Task: estimate the DFT-r2SCAN result for the (011) surface of La2HfO5 in Cmc21.
Answer: E_surf 1.16 J m⁻²

Task: estimate the DFT-PBEsol result for the (010) surface of CoSi2P3 in Imm2 (no spin).
Answer: E_surf 0.66 J m⁻²

Task: estimate the DFT-r2SCAN result for the (112) surface plane of Ga2IrO6 in P21212 (remark: may be polar).
Answer: E_surf 1.09 J m⁻²

Task: estimate the DFT-r2SCAN result for the (10-12) surface of Mn5Ge3 in P63/mcm.
Answer: E_surf 1.15 J m⁻²

Task: estimate the DFT-r2SCAN result for the (112) surface plane of TiTa2Co9 in P4/mmm.
Answer: E_surf 2.74 J m⁻²

Task: estimate the r²SCAN+rVV10 result for the (101) surface of ZnInGaS4 in I-4 (remark: may be polar).
Answer: E_surf 0.69 J m⁻²

Q: What does DFT-r2SCAN give for the (221) surface plane of Mn2CoAl in P42/mnm?
A: The E_surf is 1.87 J m⁻².

Task: estimate the DFT-PBEsol result for the (301) surface plane of Ti4MnAl3 in P4/mmm.
Answer: E_surf 2.01 J m⁻²

Q: What does DFT-r2SCAN give for the (311) surface of TiV2In in Fm-3m?
A: The E_surf is 1.78 J m⁻².

Q: What does DFT-r2SCAN give for the (11-20) surface plane of YNi2Al3 in P6/mmm (spin-unpolarized)?
A: The E_surf is 1.77 J m⁻².

Task: estimate the DFT-r2SCAN result for the (10-13) surface plane of Sc3PtZn2 in P-3m1.
Answer: E_surf 1.45 J m⁻²

Task: estimate the DFT-r2SCAN result for the (110) surface plane of Co2Be in I4/mmm.
Answer: E_surf 2.57 J m⁻²

Q: What does DFT-r2SCAN give for the (111) surface of GaGe14Bi in F-43m?
A: The E_surf is 0.96 J m⁻².

Task: estimate the r²SCAN+U result for the (11-1) surface plane of Mg4NiMn3O8 in C2/m.
Answer: E_surf 0.94 J m⁻²

Q: What does r²SCAN+rVV10 give for the (103) surface plane of HgSnGeAs2 in Imma?
A: The E_surf is 0.45 J m⁻².

Q: What does DFT-r2SCAN give for the (11-23) surface of KBiScOsO6 in R3 (remark: may be polar)?
A: The E_surf is 1.03 J m⁻².

Task: estimate the DFT-r2SCAN result for the (113) surface plane of LiLa2Rh4As3 in P-4m2.
Answer: E_surf 1.15 J m⁻²

Q: What does DFT-r2SCAN give for the (11-21) surface of Mn3N in P6322?
A: The E_surf is 1.58 J m⁻².

Task: estimate the DFT-r2SCAN result for the (01-12) surface plane of InF3 (indium fluoride) in R-3c.
Answer: E_surf 0.78 J m⁻²

Q: What does DFT-r2SCAN give for the (110) surface plane of orthorhombic manganese germanium nitride (remark: may be polar)?
A: The E_surf is 1.72 J m⁻².

Task: estimate the DFT-r2SCAN result for the (101) surface of LiTa3N4 in Pmma.
Answer: E_surf 2.34 J m⁻²

Task: estimate the DFT-r2SCAN result for the (110) surface of DyMo4Fe8 in I4/mmm.
Answer: E_surf 2.26 J m⁻²

Task: estimate the DFT-r2SCAN result for the (301) surface plane of Ti4Fe16AlSi11 in I4/mmm (spin-unpolarized).
Answer: E_surf 2.93 J m⁻²

Q: What does DFT-r2SCAN give for the (110) surface of PdTiO4 in P2/c?
A: The E_surf is 1.02 J m⁻².